compound & symmetry & case & method & remark & result \\
\hline
In2Ga3AlAs6 & P-4m2 & Cd substituting for Ga (site 2 of 2), 1 in 6 & r2SCAN meta-GGA & - & ΔE$_{sub}$ 1.10 eV \\
tetragonal Mn$_{4}$FePtNi$_{4}$ & P4/m, no. 83 & - & DFT (PBEsol) & - & atomic volume 12.2 Å³/atom \\
full-Heusler HfNi$_{2}$Sn & Fm$\bar{3}$m, no. 225 & - & r2SCAN+rVV10 & - & formation energy -0.51 eV atom⁻¹ \\
tetragonal Ag$_{2}$ZnSnS$_{4}$ & I$\bar{4}$2m, no. 121 & Sn-site Ti, site fraction 1/4 & PBE0 & - & calculated maximum gap around the Fermi energy 2.428 eV; calculated HOMO-LUMO gap 2.428 eV \\
rhombohedral PdNi$_{3}$Se$_{6}$ & R3, no. 146 & neutral Ni monovacancy (site 2 of 3), simulation box of 30 atoms & TM & - & near-Fermi-level density of states (DOS, window half-width ≈ 0.4 eV) 0.594 states/eV per atom \\
monoclinic VMoSiGe$_{3}$ & Cm, no. 8 & - & DFT (PBEsol) & - & formation energy -0.30 eV atom⁻¹ \\
tetragonal LaNbMnGe$_{2}$ (100) surface & I$\bar{4}$m2, no. 119 & 4.0 Å thick & DFT (PBEsol) & - & net magnetization 0.17 μB per atom \\
In2Ga2P3As & Amm2 & neutral P-on-In antisite, 32-atom cell & DFT (PBEsol) & - & calculated HOMO-LUMO gap 0.025 eV \\
monoclinic KInGe$_{2}$O$_{6}$ (001) surface & C2/c, no. 15 & 5.4 Å thick & DFT (PBEsol) & - & ionization potential 6.00 eV \\
triclinic ScGeSbTe$_{4}$ & P1, no. 1 & neutral Te monovacancy (next to 2 Ge and 3 Sb), 28-atom simulation cell, with respect to the elemental phases & DFT-LDA & doubtful: it includes the strain energy of another functional's geometry & formation enthalpy 1.39 eV \\
CeIrAlH2 & P63/mmc & neutral C interstitial, 30-atom cell & DFT (PBEsol) & - & maximum host-atom displacement 1.249 Å \\
AgIBr2 & C2/m & Zn substituting for Ag, 1 in 8 & r2SCAN meta-GGA & - & ΔE$_{sub}$ -0.39 eV \\
monoclinic GeSi$_{12}$C$_{3}$ & Cm, no. 8 & C-site N (site 1 of 3), site fraction 1/6 & HSE06 hybrid DFT & doubtful: it includes the strain energy of another functional's geometry & ΔE$_{sub}$ -0.94 eV \\
Ta2Mo3 & I4/mmm & neutral Mo vacancy (8-fold site), 25-atom cell & DFT (PBEsol) & - & near-Fermi-level density of states (DOS, window half-width ≈ 0.4 eV) 0.593 states/eV per atom \\
InAl2P2As & P63mc & S substituting for As, 1 in 8 & PET-OMat-S (machine-learned potential) & - & ΔE$_{sub}$ -0.74 eV \\
Ca2PtAuN & P4/mmm & - & r2SCAN+SOC & - & near-Fermi-level density of states (DOS, window half-width ≈ 0.4 eV) 0.401 states/eV per atom \\
MgAuIn & - & (110) slab, thickness of about 9 Å, with substitution of the outermost Au by Cu & r2SCAN meta-GGA & - & WF 3.97 eV \\
orthorhombic Ag$_{2}$SiS$_{3}$ & Cmc2$_{1}$, no. 36 & - & GW (G0W0 from HSE06) & - & calculated band gap 2.80 eV \\
cubic Y$_{2}$ZnAl & Fm$\bar{3}$m, no. 225 & Zn-site Ga, site fraction 1/8 & r2SCAN meta-GGA & - & a-axis length 7.182 Å; mean distance between the dopant and its 8 nearest neighbours 3.111 Å; volume change per atom 0.018 % \\
hexagonal Sc$_{2}$Co$_{3}$Si & P6$_{3}$/mmc, no. 194 & neutral antisite Co on the Sc sublattice, simulation box of 36 atoms & DFT (PBEsol) & - & near-Fermi-level density of states (DOS, window half-width ≈ 0.4 eV) 1.061 states/eV per atom; spin polarisation in the vicinity of the Fermi level -13.56 %; total spin magnetic moment of the cell 3.564 μ_B; maximum local spin moment 1.341 μ_B \\
In2V2O7 & C2/m & (110) surface, 5.1 Å film & HSE06 hybrid DFT & - & calculated band gap 0.00 eV \\
tetragonal Y$_{2}$HfGa$_{2}$ & P4/mbm, no. 127 & - & r2SCAN meta-GGA & - & a-axis length 7.341 Å; length of lattice vector c 4.321 Å; density 7.072 g/cc; nearest-neighbor distance averaged over all atoms 2.818 Å; min. internuclear distance 2.605 Å \\
trigonal Mo$_{3}$VS$_{3}$Se$_{5}$ & P3m1, no. 156 & Mo-site Fe (site 1 of 3), site fraction 1/9 & r2SCAN+rVV10 & - & a-axis length 3.262 Å; length of lattice vector c 25.30 Å; mean distance between the dopant and its 6 nearest neighbours 2.396 Å; volume change per atom -0.557 % \\
Ni2Cu & C2/c & (010) surface, 8.6 Å film & HSE06 hybrid DFT & - & calculated band gap 0.00 eV \\